At the PBEsol on HSE06 geometries level, Sn incorporated on the Al sublattice in α-Al2O3 (R-3c) (charge 0, spin 1/2, about C3 symmetry, nucleus: Al with 6 O at 1.82 to 1.99 Å, 3.19 Å from the atom with the most spin, mean of 3 alike) (remark: this charge is never the stable one) shows an aluminum-27 nuclear quadrupole coupling eQV_zz/h of -3.44 MHz and a spin density integrated over the atom's Voronoi cell of 0.001 electrons.
According to DD-PBE0 on HSE06 geometries, Ge on N's site in wurtzite AlN (P63mc) (charge 0, spin 1/2, about C1 symmetry, nucleus: Al with 3 N at 1.85 to 1.89 Å and 1 Ge at 2.27 Å, 2.27 Å from the atom with the most spin) has an aluminum-27 nuclear quadrupole coupling eQV_zz/h of 5.39 MHz and a spin density integrated over the atom's Voronoi cell of 0.096 electrons.